First-principles data

hydrogen-passivated silicon (110) surface outside the reaction site, reaction H2S(g) → SH* + H* (dissociative adsorption) at two bonded surface atoms (bare Si and bare Si), 1.25 nm² cell
functional: RPBE//r2SCAN+rVV10
remark: r2SCAN+rVV10 missed its lab check on barriers
activation barrier relative to the adsorbed state: 0.13 eV
ΔE_TS with reactants at infinite separation as reference: -0.15 eV
activation energy of the reverse reaction: 1.93 eV

α-cristobalite SiO2(101) with 4.9 single silanols per nm², reaction O-SiMe2(NMe2)* + MeOH → O-SiMe2(OMe)* + HNMe2 (co-reactant's ligand exchange; following O-H* + SiMe2(NMe2)2 → O-SiMe2(NMe2)* + HNMe2; the grafted Si is bonded to one O of the surface), 1.63 nm² cell
functional: rev-vdW-DF2//r2SCAN+rVV10
remark: r2SCAN+rVV10 missed its lab check on barriers; a higher saddle may lie on the way
activation barrier relative to the adsorbed state: 1.23 eV
ΔE_TS with reactants at infinite separation as reference: 0.48 eV